Calculated properties

[GGA-PBEsol] Cd2 Hg3 S1 Te4(010) surface (space group Cm), slab thickness = 6.8 Å: electron affinity = 4.09 eV
[LDA] Ni1 Si8 Ti4 Zr3 (space group Pm), neutral Ni interstitial (Niᵢ), 32-atom cell, μi = μi(pure element) (remark: doubtful: it includes the strain energy of another functional's geometry): energy of formation = -1.00 eV